DFT results

[r²SCAN] Hf7Au6Al2N5 (Cm): total magnetic moment per atom = 0.00 μ_B/atom
[r²SCAN] AlPaPt5 (P4/mmm): total magnetic moment per atom = 0.00 μ_B/atom